DFT results

Compound & Space group & Case & Theory & Average displacement of first-nearest-neighbor atoms away from the defect site [angstrom] & Largest atomic shift in the host crystal [angstrom] \\
\hline
GaAlB2N4 & P3m1 & neutral N vacancy (next to 4 B), 32-atom cell & DFT-LDA & 0.173 & 0.271 \\
InAlSb2 & P-4m2 & neutral Al vacancy, 32-atom cell & DFT (r2SCAN) & -0.254 & 0.289 \\
orthorhombic Mo$_2$S$_3$Se & Pmm2, No. 25 & neutral point defect Va$_{\mathrm{S}}$ (site 2 of 3), supercell size: 24 atoms & r2SCAN+D3(BJ) & -0.026 & 0.049 \\
monoclinic As$_4$Ga$_5$P & Cm, No. 8 & neutral point defect P$_{\mathrm{As}}$ (site 2 of 4), supercell size: 30 atoms & DFT (PBEsol) & -0.066 & 0.068 \\